Calculated properties

TlBaCu4Se4 (space group Cmmm), (131) surface by DFT (r2SCAN) → γ_surf 0.28 J/m²
CuSiPS (space group No. 160), (11-20) surface plane by r²SCAN+rVV10 → γ_surf 0.85 J/m²
FeSbO4 (space group I41md), (100) surface by r²SCAN+U → γ_surf 1.16 J/m²
Nb6InSb (space group No. 200), (312) surface plane by DFT (r2SCAN) → γ_surf 2.09 J/m²
NaNbO2 (space group No. 194), (0001) surface plane by DFT (r2SCAN) (remark: may be polar) → γ_surf 1.92 J/m²
V2BeSi3 (space group No. 20), (111) surface plane by DFT (r2SCAN) → γ_surf 2.12 J/m²
SbSiTe3 (space group No. 148), (0001) surface plane by r²SCAN+rVV10 → γ_surf 0.14 J/m²
Tb2CoGeO6 (space group No. 14), (10-1) surface plane by r²SCAN+rVV10 → γ_surf 1.84 J/m²